Simulation summary

| Formula | Space group | Functional | Result |
|---|---|---|---|
| Y5In2As | I4/mcm, No. 140 | r²SCAN | resistivity times mean free path along worst axis 41.7 ×10⁻¹⁶ Ω m² |
| LaFe2Ga2B | P4/mmm, No. 123 | r²SCAN | resistivity times mean free path along worst axis 68.2 ×10⁻¹⁶ Ω m² |
| Mg2Pd2CuZn5 | P4/mbm, No. 127 | r²SCAN | resistivity times mean free path along worst axis 14.1 ×10⁻¹⁶ Ω m² |
| ScCu2Ga2 | P4/nmm, No. 129 | r²SCAN | resistivity times mean free path along worst axis 12.6 ×10⁻¹⁶ Ω m² |
| Zr6Co5Ni | Immm, No. 71 | r²SCAN | resistivity times mean free path along worst axis 17.7 ×10⁻¹⁶ Ω m²; spin polarisation of current 38 % |
| Nb2CrCo3 | R-3m | r²SCAN | resistivity times mean free path along worst axis 25.2 ×10⁻¹⁶ Ω m² |
| RhIr5Ga6 | Cmmm, No. 65 | r²SCAN | resistivity times mean free path along worst axis 18.2 ×10⁻¹⁶ Ω m² |
| NdPt | Pnma, No. 62 | r²SCAN | resistivity times mean free path along worst axis 26.3 ×10⁻¹⁶ Ω m² |
| Ti3RuIr2 | P4/mmm, No. 123 | r²SCAN | resistivity times mean free path along worst axis 13.6 ×10⁻¹⁶ Ω m² |
| Sn5Te7 | C2/m, No. 12 | r²SCAN+rVV10 | resistivity times mean free path along worst axis 140 ×10⁻¹⁶ Ω m² |
| TaNb14Zn | P4/mmm, No. 123 | r²SCAN | resistivity times mean free path along worst axis 7.73 ×10⁻¹⁶ Ω m² |
| Pt8Cu2In | C2/m, No. 12 | r²SCAN | resistivity times mean free path along worst axis 19.9 ×10⁻¹⁶ Ω m² |
| Rh2InSi | Cmcm, No. 63 | r²SCAN | resistivity times mean free path along worst axis 30.4 ×10⁻¹⁶ Ω m² |
| Y2ZnSi3 | Imm2, No. 44 | r²SCAN | resistivity times mean free path along worst axis 44.8 ×10⁻¹⁶ Ω m² |
| Sc2SbTe | R-3m, No. 166 | r²SCAN+rVV10 | resistivity times mean free path along worst axis 18.5 ×10⁻¹⁶ Ω m² |
| LaPt2GaAl | P4/nmm | r²SCAN | resistivity times mean free path along worst axis 28.1 ×10⁻¹⁶ Ω m² |
| Fe5ZnAl2 | I4/mmm | r²SCAN | resistivity times mean free path along worst axis 10.9 ×10⁻¹⁶ Ω m²; spin polarisation of current 56 % |
| Nb3SiB | Cmcm | r²SCAN | resistivity times mean free path along worst axis 27.1 ×10⁻¹⁶ Ω m² |
| CrRh4CuGa2 | P4/mmm, No. 123 | r²SCAN | resistivity times mean free path along worst axis 22.1 ×10⁻¹⁶ Ω m² |
| YMgAu6 | C2/m, No. 12 | r²SCAN | resistivity times mean free path along worst axis 15.1 ×10⁻¹⁶ Ω m² |
| TiCo4Al5 | P4/mmm, No. 123 | r²SCAN | resistivity times mean free path along worst axis 20.2 ×10⁻¹⁶ Ω m² |
| Na4LiPa3S8 | R-3m, No. 166 | r²SCAN | resistivity times mean free path along worst axis 144 ×10⁻¹⁶ Ω m²; spin polarisation of current 100 % |
| Sc3RuIn3Ge2 | P-62m, No. 189 | r²SCAN | resistivity times mean free path along worst axis 47.0 ×10⁻¹⁶ Ω m² |
| Ca3Ni4Ga2 | C2/m, No. 12 | r²SCAN | resistivity times mean free path along worst axis 38.8 ×10⁻¹⁶ Ω m² |